Simulation summary

LaZrCu (space group Cmcm)
functional: vdW-DF
remark: doubtful: it includes the strain energy of another functional's geometry
formation energy per atom: 0.0 eV/atom

ordered InSe₀.₇₅S₀.₂₅, sheet
functional: rSCAN
remark: doubtful: it includes the strain energy of another functional's geometry
formation energy per atom: -0.7 eV/atom

ZnCd3STe3 (space group R3m)
functional: PET-OMat-S (machine-learned potential)
formation energy per atom: -0.5 eV/atom

ordered Mg₀.₅Zn₁.₅AgF₅ (space group Cm, No. 8)
functional: DFT-LDA
formation energy per atom: -2.4 eV/atom

Hf₅Bi₄ (space group I4/m, No. 87)
functional: HSE
remark: doubtful: it includes the strain energy of another functional's geometry
formation energy per atom: -0.2 eV/atom

ordered Cs₀.₅Rb₁.₅NaAs (space group P3m1, No. 156)
functional: GGA-PBEsol
formation energy per atom: -0.3 eV/atom

AgFeRh₄AlGa (space group I-4m2, No. 119)
functional: r²SCAN
remark: doubtful: it includes the strain energy of another functional's geometry
formation energy per atom: -0.5 eV/atom

Rb₂CdPb (space group Cmcm, No. 63)
functional: GGA-PBEsol
formation energy per atom: -0.2 eV/atom

Ti₆CoS₂ (space group P-62m, No. 189)
functional: HSE
remark: doubtful: it includes the strain energy of another functional's geometry
formation energy per atom: -0.8 eV/atom

Ti₄MnIr (space group P4/mmm, No. 123)
functional: GGA-PBEsol
formation energy per atom: -0.4 eV/atom

ordered Hf₂TiSi₀.₅Ge₁.₅ (space group Amm2, No. 38)
functional: SCAN+rVV10
formation energy per atom: -0.8 eV/atom

Pd₂Bi (space group P-62m, No. 189)
functional: HSE
remark: doubtful: it includes the strain energy of another functional's geometry
formation energy per atom: -0.4 eV/atom